DFT results

* Y2RhIrGe2 (Pmc21): r²SCAN occupation n_4d per Y atom 2.1, mean energy of the filled yttrium 4d states measured from the Fermi level -2.60 eV, occupation n_4d per Rh atom 8.4, mean energy of the filled rhodium 4d states measured from the Fermi level -2.66 eV, occupation n_5d per Ir atom 8.0, mean energy of the filled iridium 5d states measured from the Fermi level -2.92 eV
* triclinic C14H10N4O6Zn (P-1, #2): r2SCAN+rVV10 occupation n_3d per Zn atom 10, zinc 3d band centre (filled states only, valence band top at zero) -3.68 eV, occupation n_2p per C atom 2.5, carbon 2p band centre (filled states only, valence band top at zero) -4.98 eV, occupation n_2p per O atom 4.8, oxygen 2p band centre (filled states only, valence band top at zero) -3.10 eV
* rhombohedral Ac6TcO12 (R-3, #148): r²SCAN occupation n_2p per O atom 4.7, oxygen 2p band centre (filled states only, valence band top at zero) -2.69 eV
* tetragonal CaSc2Pd2 (P4/mbm, #127): r²SCAN occupation n_3d per Sc atom 1.7, mean energy of the filled scandium 3d states measured from the Fermi level -1.96 eV, occupation n_4d per Pd atom 9.4, mean energy of the filled palladium 4d states measured from the Fermi level -3.55 eV
* orthorhombic RhIn3 (Pnma, #62): r²SCAN occupation n_4d per Rh atom 8.5, mean energy of the filled rhodium 4d states measured from the Fermi level -2.61 eV, occupation n_5s per In atom 1.1, mean energy of the filled indium 5s states measured from the Fermi level -5.78 eV, occupation n_5p per In atom 1.9, mean energy of the filled indium 5p states measured from the Fermi level -3.68 eV
* LaBiS3 (P21/c): r2SCAN+rVV10 occupation n_3p per S atom 4.7, sulfur 3p band centre (filled states only, valence band top at zero) -2.15 eV
* monoclinic Sr2FeSbO6 (P21/c, #14): r2SCAN+U occupation n_3d per Fe atom 5.6, iron 3d band centre (filled states only, valence band top at zero) -5.75 eV, occupation n_5s per Sb atom 0.6, antimony 5s band centre (filled states only, valence band top at zero) -8.27 eV, occupation n_5p per Sb atom 1.0, antimony 5p band centre (filled states only, valence band top at zero) -4.78 eV
* monoclinic C6H4ClN3O5 (P21/c, #14): r2SCAN+rVV10 occupation n_2p per C atom 2.5, carbon 2p band centre (filled states only, valence band top at zero) -5.18 eV, occupation n_1s per H atom 0.7, hydrogen 1s band centre (filled states only, valence band top at zero) -5.08 eV, occupation n_2p per O atom 4.3, oxygen 2p band centre (filled states only, valence band top at zero) -3.54 eV
* triclinic CrTi5(PO4)6 (P1, #1): r2SCAN+U occupation n_3d per Cr atom 4.0, chromium 3d band centre (filled states only, valence band top at zero) -4.10 eV, occupation n_3d per Ti atom 2.1, titanium 3d band centre (filled states only, valence band top at zero) -3.79 eV, occupation n_3p per P atom 1.0, phosphorus 3p band centre (filled states only, valence band top at zero) -7.84 eV
* Sb2SeSI2 (Pm): r2SCAN+rVV10 occupation n_5s per Sb atom 1.9, antimony 5s band centre (filled states only, valence band top at zero) -8.28 eV, occupation n_5p per Sb atom 2.4, occupation n_4p per Se atom 4.3, selenium 4p band centre (filled states only, valence band top at zero) -2.62 eV, occupation n_3p per S atom 4.5
* tetragonal Pd5Cu2Au (I4/mmm, #139): r²SCAN occupation n_4d per Pd atom 9.4, mean energy of the filled palladium 4d states measured from the Fermi level -2.51 eV, occupation n_3d per Cu atom 9.8, mean energy of the filled copper 3d states measured from the Fermi level -2.06 eV, occupation n_5d per Au atom 9.7, mean energy of the filled gold 5d states measured from the Fermi level -4.41 eV
* Cu2AuGa (Pmmn): r²SCAN occupation n_3d per Cu atom 9.8, mean energy of the filled copper 3d states measured from the Fermi level -3.07 eV, occupation n_5d per Au atom 9.6, mean energy of the filled gold 5d states measured from the Fermi level -5.38 eV, occupation n_4s per Ga atom 1.4, mean energy of the filled gallium 4s states measured from the Fermi level -7.11 eV